α-cristobalite SiO2(101) with a single-silanol density of 4.9 nm⁻², loss peak (mostly the O-H stretch of OH bonded to Hf; the lower in wavenumber of 2 such) in the infrared difference spectrum (after less before, reacting groups only, field normal to the surface, 20 cm-1 line width) of the step Hf-O-H* + SiH(NMe2)3 → Hf-O-SiH(NMe2)2* + HNMe2 (earlier: HfCl4 binds at O-H and loses Cl as HCl, then H2O replaces the grafted group's Cl with OH, releasing HCl (three times)), supercell cross-section 1.6 nm²; r2SCAN+rVV10 (remark: not checked against measurements; the product may have lower forms); per-cell reduction in infrared intensity I_IR, from peak height as a single-line equivalent 15 km/mol
hydroxylated α-Al2O3(0001) (15.3 bridging OH/nm²), loss peak (mostly the O-H stretch of hydrogen-bonded OH bonded to two Al) in the infrared difference spectrum (after less before, reacting groups only, field normal to the surface, 20 cm-1 line width) of the step O-SiMe3* + TiCl4 → O-TiCl3* + SiMe3Cl (earlier: SiMe3(NMe2) binds at O-H and loses NMe2 as HNMe2), supercell cross-section 1.4 nm²; r2SCAN+rVV10 (remark: not checked against measurements; the product may have lower forms); per-cell reduction in infrared intensity I_IR, from peak height as a single-line equivalent 150 km/mol